Computed values

According to HISS, the hydrogen interstitial (H_i) in the vicinity of the monolayer WSe2/a-HfO2 interface (5.3 Å from interface 1 in a-HfO2, bonded to 1 O for q = +1 and to 3 Hf for q = -1) (remark: one site in one model; shallow levels aren't counted; its depth differs with its charge) has a q_stable at EF = EV(monolayer WSe2) of 1 e and an equilibrium charge state (EF at the 1L-WSe2 CBM) of -1 e.